First-principles data

| compound | symmetry | case | functional | remark | computed minimum direct band gap [eV] |
|---|---|---|---|---|---|
| ZrBr2 | - | nanosheet | GLLB-SC | - | 1.175 |
| LiHgP | F-43m, No. 216 | +3% biaxial strain in the (111) plane, other dimensions held | DFT-HSE06 | doubtful: the gap is so narrow that the bands may be crossed or inverted | 0.104 |
| InAl2BP4 | P3m1 | +0.75% uniaxial strain along [0001] | HSE06@PBE | - | 0.953 |
| BaPSe3 | P21/c | +0.8% uniaxial strain along [001] | DFT-PBEsol | - | 2.112 |
| Sr2ZrSnO6 | Fm-3m | on the lattice of Ba2ZrSnO6 | DFT-PBEsol | - | 3.753 |
| SiGe | P-6m2, No. 187 | +1% uniaxial strain along [11-20] | DFT-PBEsol | - | 0.354 |
| Mo4STe7 | Pm, No. 6 | +1.2% shear strain between [100] and [001] | PBE0@PBE | - | 1.831 |
| Al2PAs | R3m | +0.75% biaxial strain in the (0001) plane | DFT-PBE | - | 2.019 |
| InSbSeTe2 | - | nanosheet | DFT-PBEsol | - | 0.632 |
| ScAlN2 | P4/mmm, No. 123 | - | DFT (LDA) | - | 0.483 |
| Mg2GeSiN4 | I-4, No. 82 | at 5 GPa | HSE06@PBE | - | 4.882 |
| NiCO3 | R-3c | +4.5% shear strain between [11-20] and [1-100] | DFT-PBEsol | - | 1.379 |